First-principles data

crystal; system; functional; remark; result
outward diffusion of B at the Al-terminated γ-TiAl(110) surface; indices of the four-atom cell, 1.5 B atoms/nm², from its most stable site up to 2.15 Å deep to that on the surface; rev-vdW-DF2 + harmonic transition-state theory; not checked against measurements; "log10 of the rate constant in s⁻¹ (200 °C) -5.1; log10 of the rate constant in s⁻¹ (300 °C) -1.9; log10 of the rate constant in s⁻¹ (400 °C) 0.4"
S migration (outward) at Mo3Si(110) (Si termination); 1.5 S atoms/nm², from the lowest-energy site at a depth of 2.15–4.3 Å to the lowest-energy site within 2.15 Å below the surface; BEEF-vdW + harmonic transition-state theory on rescaled rev-vdW-DF2 geometries and vibrations; "not checked against measurements; metastable, as a structure with a displaced host atom lies over 1 eV lower"; "log10 of the rate constant in s⁻¹ (200 °C) 3.0; log10 of the rate constant in s⁻¹ (300 °C) 4.7; log10 of the rate constant in s⁻¹ (400 °C) 5.9"
amorphous Hf2Si2O5N2; reaction Hf-O + H2 → Hf-H + H-O of one molecule with one Hf-O bond, at one 2.21 Å bond picked for a low transition state, with the attacked Hf bonded to 6 O, and the leaving O to 3 Hf at angles of 99° and 137° to the bond; transition-state theory on r²SCAN+rVV10; "not checked against measurements; a learned potential made the glass; other bonds change too; may be several orders of magnitude too high; the search is unsure in glasses with a metal; the attacked bond doesn't fully break; a higher saddle may lie on the way; no tunnelling or back reaction"; "log10 of the rate constant in s⁻¹ (once the molecule is beside the bond, 25 °C) -3.0; log10 of the rate per bond in s⁻¹ (in equilibrium with the gas at 1 bar, 25 °C) -5.9"
inward hopping of F at the Rh (110) facet; 1.6 × 10¹⁴ F atoms/cm², from the preferred adsorption site to the preferred site up to 2.15 Å below the surface; r²SCAN+rVV10 + harmonic transition-state theory on rescaled rev-vdW-DF2 geometries and vibrations; "not checked against measurements; the saddle leads to a state with a displaced host atom"; "log10 of the rate constant in s⁻¹ (200 °C) -37.6; log10 of the rate constant in s⁻¹ (300 °C) -28.9; log10 of the rate constant in s⁻¹ (400 °C) -22.7"
GeS2 in non-crystalline form; reaction Ge-S + HBr → Ge-Br + H-S of one molecule with one Ge-S bond, site selected as typical, Ge–S distance 2.22 Å, first shell of 4 S for the attacked Ge and 2 Ge for the leaving S, Ge–S–Ge = 106°; transition-state theory on r²SCAN+rVV10; "not checked against measurements; a learned potential made the glass; may be several orders of magnitude too high; the highest of 2 saddles; no tunnelling or back reaction"; "log10 of the rate constant in s⁻¹ (once the molecule is beside the bond, 25 °C) -4.0; log10 of the rate per bond in s⁻¹ (in equilibrium with the gas at 1 bar, 25 °C) -6.1"
organosilicate glass (SiCOH) with one methyl group to each Si (modelled as Si22C22O33H66); reaction Si-O + CH3OH → Si-OCH3 + H-O of one molecule with one Si-O bond, at one 1.63 Å bond picked for a low transition state, with the attacked Si bonded to 3 O and 1 C, and the leaving O to 2 Si at an angle of 132° to the bond; transition-state theory on r²SCAN+rVV10; "not checked against measurements; the glass is a bond-switching model; may be several orders of magnitude too high; the highest of 2 saddles; no tunnelling or back reaction"; "log10 of the rate constant in s⁻¹ (once the molecule is beside the bond, 25 °C) -12.6; log10 of the rate per bond in s⁻¹ (in equilibrium with the gas at 1 bar, 25 °C) -12.8"
amorphous Si28B6P4O75 (BPSG, 3 B : 2 P : 14 Si); reaction B-O + HBr → B-Br + H-O of one molecule with one B-O bond, for one 1.37 Å B–O bond chosen for a low-energy transition state, attacked B bonded to 3 O, leaving O bonded to 1 B and 1 Si with a bond angle of 118°; transition-state theory on r²SCAN+rVV10; "not checked against measurements; the glass is a bond-switching model; may be several orders of magnitude too high; the attacked bond doesn't fully break; no tunnelling or back reaction"; "log10 of the rate constant in s⁻¹ (once the molecule is beside the bond, 25 °C) -6.3; log10 of the rate per bond in s⁻¹ (in equilibrium with the gas at 1 bar, 25 °C) -6.8"
amorphous ZrSiO4; reaction Zr-O + NH3 → Zr-NH2 + H-O of one molecule with one Zr-O bond, at one 1.99 Å bond picked as typical, with the attacked Zr bonded to 6 O, and the leaving O to 3 Zr at angles of 107° and 119° to the bond; transition-state theory on r²SCAN+rVV10; "not checked against measurements; a learned potential made the glass; other bonds change too; the search is unsure in glasses with a metal; the attacked bond doesn't fully break; no tunnelling or back reaction"; "log10 of the rate constant in s⁻¹ (once the molecule is beside the bond, 400 °C) 0.6; log10 of the rate per bond in s⁻¹ (in equilibrium with the gas at 1 bar, 400 °C) -9.7; log10 of the rate constant in s⁻¹ (once the molecule is beside the bond, 900 °C) 5.8; log10 of the rate per bond in s⁻¹ (in equilibrium with the gas at 1 bar, 900 °C) -3.6"